[r2SCAN] KV5S8 (space group Cm): K/G = 1.56, longitudinal acoustic velocity = 5.79 km s⁻¹, S-wave velocity V_S = 3.41 km s⁻¹, mean sound speed = 3.77 km s⁻¹, T_Debye = 426 K, minimum lattice contribution to the thermal conductivity = 1.0 W/mK
[r2SCAN] MgAl3SiO6(BO3) (space group Pnma): K/G = 1.75, longitudinal acoustic velocity = 9.63 km s⁻¹, S-wave velocity V_S = 5.48 km s⁻¹, mean sound speed = 6.09 km s⁻¹, T_Debye = 819 K, minimum lattice contribution to the thermal conductivity = 2.3 W/mK
[r2SCAN] Ag3ZnIn8 (space group Pm-3m) (remark: metallic, and in good metals electrons carry most of the heat): K/G = 3.17, longitudinal acoustic velocity = 3.15 km s⁻¹, S-wave velocity V_S = 1.49 km s⁻¹, mean sound speed = 1.67 km s⁻¹, T_Debye = 173 K, minimum lattice contribution to the thermal conductivity = 0.41 W/mK
[r2SCAN] Fe2SnP (space group Pmmn) (remark: metallic, and in good metals electrons carry most of the heat): K/G = 1.35, longitudinal acoustic velocity = 5.01 km s⁻¹, S-wave velocity V_S = 3.06 km s⁻¹, mean sound speed = 3.38 km s⁻¹, T_Debye = 408 K, minimum lattice contribution to the thermal conductivity = 1.0 W/mK
[r2SCAN] Ca2H3Br (space group P-3m1): K/G = 1.54, longitudinal acoustic velocity = 5.27 km s⁻¹, S-wave velocity V_S = 3.11 km s⁻¹, mean sound speed = 3.45 km s⁻¹, T_Debye = 416 K, minimum lattice contribution to the thermal conductivity = 1.1 W/mK
[r2SCAN] Bi2ScIrO8 (space group Cmmm) (remark: metallic, and in good metals electrons carry most of the heat): K/G = 2.11, longitudinal acoustic velocity = 5.18 km s⁻¹, S-wave velocity V_S = 2.79 km s⁻¹, mean sound speed = 3.12 km s⁻¹, T_Debye = 393 K, minimum lattice contribution to the thermal conductivity = 1.1 W/mK
[r2SCAN] BaAu3Ga4 (space group P4/mmm) (remark: metallic, and in good metals electrons carry most of the heat): K/G = 3.18, longitudinal acoustic velocity = 3.26 km s⁻¹, S-wave velocity V_S = 1.53 km s⁻¹, mean sound speed = 1.73 km s⁻¹, T_Debye = 185 K, minimum lattice contribution to the thermal conductivity = 0.46 W/mK
[r2SCAN] Ca2NiCu2 (space group Immm) (remark: metallic, and in good metals electrons carry most of the heat): K/G = 2.44, longitudinal acoustic velocity = 4.54 km s⁻¹, S-wave velocity V_S = 2.33 km s⁻¹, mean sound speed = 2.61 km s⁻¹, T_Debye = 291 K, minimum lattice contribution to the thermal conductivity = 0.72 W/mK
[r2SCAN+rVV10] C5H7ClN2NiO4 (space group Pna21): K/G = 2.01, longitudinal acoustic velocity = 4.77 km s⁻¹, S-wave velocity V_S = 2.61 km s⁻¹, mean sound speed = 2.91 km s⁻¹, T_Debye = 396 K, minimum lattice contribution to the thermal conductivity = 1.2 W/mK
[r2SCAN+U] Fe6O7F5 (space group Pm): K/G = 2.16, longitudinal acoustic velocity = 6.95 km s⁻¹, S-wave velocity V_S = 3.72 km s⁻¹, mean sound speed = 4.15 km s⁻¹, T_Debye = 558 K, minimum lattice contribution to the thermal conductivity = 1.6 W/mK
[r2SCAN+rVV10] Ba2La4Sb3O2 (space group I4/mmm) (remark: metallic, and in good metals electrons carry most of the heat): K/G = 1.90, longitudinal acoustic velocity = 3.94 km s⁻¹, S-wave velocity V_S = 2.19 km s⁻¹, mean sound speed = 2.44 km s⁻¹, T_Debye = 233 K, minimum lattice contribution to the thermal conductivity = 0.48 W/mK
[r2SCAN] Y8PdCu2 (space group C2/m) (remark: metallic, and in good metals electrons carry most of the heat): K/G = 2.78, longitudinal acoustic velocity = 3.80 km s⁻¹, S-wave velocity V_S = 1.87 km s⁻¹, mean sound speed = 2.10 km s⁻¹, T_Debye = 211 K, minimum lattice contribution to the thermal conductivity = 0.47 W/mK
[r2SCAN+U] MnF3 (space group P-1): K/G = 1.27, longitudinal acoustic velocity = 3.84 km s⁻¹, S-wave velocity V_S = 2.38 km s⁻¹, mean sound speed = 2.62 km s⁻¹, T_Debye = 332 K, minimum lattice contribution to the thermal conductivity = 0.87 W/mK
[r2SCAN] Ni3Zn2Si (space group Cmmm) (remark: metallic, and in good metals electrons carry most of the heat): K/G = 3.79, longitudinal acoustic velocity = 5.39 km s⁻¹, S-wave velocity V_S = 2.38 km s⁻¹, mean sound speed = 2.69 km s⁻¹, T_Debye = 356 K, minimum lattice contribution to the thermal conductivity = 1.1 W/mK
[r2SCAN] Zr3Fe3CuGe2 (space group P-62m) (remark: metallic, and in good metals electrons carry most of the heat): K/G = 1.87, longitudinal acoustic velocity = 5.63 km s⁻¹, S-wave velocity V_S = 3.15 km s⁻¹, mean sound speed = 3.50 km s⁻¹, T_Debye = 412 K, minimum lattice contribution to the thermal conductivity = 1.0 W/mK
[r2SCAN+rVV10] AsF3 (space group Pna21): K/G = 2.26, longitudinal acoustic velocity = 2.61 km s⁻¹, S-wave velocity V_S = 1.37 km s⁻¹, mean sound speed = 1.54 km s⁻¹, T_Debye = 186 K, minimum lattice contribution to the thermal conductivity = 0.49 W/mK